DFT results

LAK on r2SCAN geometries gives an O atom (bonded to 2 In and 2 Zn; to 3 In and 1 Zn without the defect; 3.79 Å from the defect) at an O vacancy (charge +2; the missing O was bonded to 3 In; nearest metals In at 2.4 Å, In at 2.5 Å, In at 3.0 Å, Zn at 3.1 Å and In at 3.2 Å) in amorphous mixed oxide of indium, gallium and zinc in the atomic proportions 3:1:1 (remark: such values missed their lab check; a learned potential made the glass) a ¹⁷O QCC (C_Q) of 1.77 MHz.

HSE06 on r2SCAN geometries gives an O atom (bonded to 2 In and 1 Ga; 2.47 Å from the defect) at interstitial H (charge -1; as H on metal; nearest metals Zn at 1.7 Å, Ga at 2.0 Å, In at 2.2 Å, In at 2.3 Å and Zn at 2.9 Å) in amorphous mixed oxide of indium, gallium and zinc in the atomic proportions 2:3:1 (remark: such values missed their lab check; a learned potential made the glass; usually not the lowest form at this charge) a ¹⁷O QCC (C_Q) of 5.25 MHz.

HSE06 on r2SCAN geometries predicts that an O atom (bonded to 1 Ga and 3 Zn; 3.16 Å from the defect) at an O vacancy holding one H (charge +1; as H on metal; the missing O was bonded to 1 In and 2 Zn; nearest metals Zn at 1.8 Å, In at 2.0 Å, Zn at 2.6 Å, Zn at 3.4 Å and Zn at 3.4 Å) in amorphous mixed oxide of indium, gallium and zinc in the atomic proportions 2:1:3 (remark: such values missed their lab check; a learned potential made the glass) has a ¹⁷O QCC (C_Q) of -2.85 MHz.

LAK on r2SCAN geometries gives an O atom (bonded to 4 In; 3.10 Å from the defect) at interstitial H (charge -1; as a hydroxyl; nearest metals In at 2.5 Å, In at 2.7 Å, In at 2.9 Å, In at 2.9 Å and In at 3.1 Å) in amorphous In2O3 (a-In2O3) (remark: such values missed their lab check; a learned potential made the glass; the structure isn't a minimum in HSE06; it may ionize in a larger cell; metals trap two of the electrons, and in HSE06 such forms are almost never as stable as charge +1) a ¹⁷O QCC (C_Q) of -2.88 MHz.